Computed values

When Te substituting for Se (site 2 of 2) in Cu2CdSnSSe3 [Cm] (1 in 12) is calculated with SG4 (remark: doubtful: it includes the strain energy of another functional's geometry), the ΔE_sub is 0.50 eV.
When Sn incorporated on the Ga sublattice in tetragonal GaHg₂CuSe₄ [I-4, no. 82] (sublattice concentration 1/5) is calculated with rMS-RPBEl (remark: doubtful: it includes the strain energy of another functional's geometry), the ΔE_sub is 1.12 eV.
We ran HSEsol on the (100) surface of SrGeV2O8 [C2/m] (12.6 Å film) and found that its electron affinity (EA) is 4.92 eV.
We ran HSE06 hybrid DFT on the (1 1 0) face of cubic ZnAuPd₂ [Fm-3m, no. 225] (slab thickness = 6.6 Å) and found that its calculated Eg is 0.00 eV.
We ran DFT-LDA on a neutral Cu vacancy in haydeeite (MgH₆Cu₃O₆Cl₂) (relative to the pure elements, supercell of 36 atoms) (remark: doubtful: it includes the strain energy of another functional's geometry) and found that its defect formation enthalpy ΔHf is 1.81 eV.
When the (0 0 1) face of tetragonal TaHfGe [P4/nmm, no. 129] (slab thickness = 7.4 Å) is calculated with r2SCAN+SOC, the vacuum work function is 3.03 eV.
We ran DFT (PBEsol) on rhombohedral GaZn₃Y₄ [R-3m, no. 166] and found that its density of states N(E) averaged over approximately EF ± 0.4 eV is 0.830 states/eV per atom.
When a neutral Pt-on-Ca antisite in CaPt4Al6 [P-6m2] (66-atom cell, from the pure elements) is calculated with HSE06 hybrid DFT (remark: doubtful: it includes the strain energy of another functional's geometry), the defect formation enthalpy ΔHf is 3.05 eV.